{"formula": "Rb4Ge(P2S6)2", "sg": "C2/c, No. 15", "xc": "r²SCAN+rVV10", "Rb 4p PDOS per atom integrated over occupied states": 6.0, "mean energy of the filled rubidium 4p states measured from the valence band edge [eV]": -9.80, "Ge 4s PDOS per atom integrated over occupied states": 1.2, "mean energy of the filled germanium 4s states measured from the valence band edge [eV]": -10.32, "Ge 4p PDOS per atom integrated over occupied states": 2.2, "P 3p PDOS per atom integrated over occupied states": 2.9}